Computed values

Bi2Sn3AuCa3 [P-62m, no. 189] / r2SCAN+rVV10 / intraband plasma frequency: 4.51 eV / r.m.s. Fermi speed: 6.88 ×10⁵ m/s / ρ0λ product: 17.8 ×10⁻¹⁶ Ω m² / minimum plasma frequency: 3.50 eV / maximum plasma energy ħω_p: 4.94 eV / resistivity–mean free path product along the best axis: 14.9 ×10⁻¹⁶ Ω m²
InPd9Mn2 [P4/mmm, no. 123] / r2SCAN / resistivity–mean free path product along the worst axis: 18.1 ×10⁻¹⁶ Ω m² / transport spin polarization: 6 %
Th5GeSb4 [I4/m, no. 87] / r2SCAN+rVV10 / absolute value of eQV_zz/h at the antimony nucleus: 35.3 MHz / highest nuclear quadrupole resonance frequency of antimony: 10.6 MHz
Ga3Ir4MnY2 [P-4m2, no. 115] / r2SCAN / elastic tensor component C11: 210 GPa / elastic tensor component C12: 95.4 GPa / elastic tensor component C13: 137 GPa / elastic tensor component C33: 203 GPa / elastic tensor component C44: 23.3 GPa / elastic tensor component C66: 47.3 GPa
Rh4Sr3Ge4 [Immm, no. 71] / r2SCAN / PDOS(EF) of strontium 4d orbitals per eV per atom of Sr: 0.27 / PDOS(EF) of rhodium 4d orbitals per eV per atom of Rh: 0.41 / PDOS(EF) of germanium 4s orbitals per eV per atom of Ge: 0.028 / PDOS(EF) of germanium 4p orbitals per eV per atom of Ge: 0.40
C14H22N8O12 [P-1, no. 2] / r2SCAN+rVV10 / hole eff. mass (11° from [110]): 22 m₀
C2H6Cd3I6N2O2 [Pnnm] / r2SCAN+rVV10 / hole effective mass along the c axis: 0.31 m₀ / hole effective mass along b: 2.3 m₀
InZnPt2 [P4/mmm, no. 123] / r2SCAN / minimum platinum–zinc bond distance d_min: 2.67 Å / minimum platinum–indium bond distance d_min: 2.86 Å
PuSb [P4/mmm, no. 123] / r2SCAN+rVV10 / DOS at the Fermi level: 0.78 per eV per atom
Au10Pt2Ca [Fmmm, no. 69] / r2SCAN / L* value: 81 / color coordinate a*: 0.00 / CIELAB b* (+ yellow, − blue): 6 / metric chroma C*ab: 6
Zn3Pt2Y [P6/mmm, no. 191] / r2SCAN / wavelength of the dip in R(λ): 400 nm / reflectivity at the dip wavelength: 33 %
Ru5FeNb4 [C2/m, no. 12] / r2SCAN / elastic tensor component C11: 357 GPa / elastic tensor component C12: 156 GPa / elastic tensor component C13: 169 GPa / elastic tensor component C22: 356 GPa / elastic tensor component C23: 200 GPa / elastic tensor component C33: 361 GPa
C12H30N4O4 [P-1] / r2SCAN+rVV10 / elastic tensor component C44: 12.0 GPa / elastic tensor component C55: 5.5 GPa / elastic tensor component C66: 8.2 GPa / elastic tensor component C14: 7.5 GPa / elastic tensor component C15: -3.3 GPa / elastic tensor component C16: -5.7 GPa
BaIrV2O8 [P-3] / HSE06 / max. abs. magnetic moment per Ir atom (within atomic spheres): 0.49 μ_B
Ti4La3SrO12 [P1, no. 1] / r2SCAN+U / E_f: -3.55 eV atom⁻¹
Ag5SbS4 [Immm, no. 71] / r2SCAN shifted to the HSE06 gap / n(0): 3.48 / optical permittivity ε_opt: 12.1 / n at 589 nm: 3.89 / birefringence in the long-wavelength limit: 0.232 / Δn at 589 nm: 0.238 / photon energy at which the direct absorption coefficient reaches 1 μm⁻¹: 1.38 eV